With r2SCAN on r2SCAN+rVV10 geometries, we obtain for a surface W atom (bonded to 10 W, and to C of the adsorbate; level with the adsorbate-free surface's top heavy atom) beside reacted SiMe3(NHSiMe3) (split into C5H16NSi2 (on W) and CH3 (on W)) on bare W(110) (coverage 0.88 per nm²) (remark: other products may be lower) a Bader charge of W (ground state) of 0.20 e and a Bader charge of W (with the core hole, counting its charge) of -0.39 e.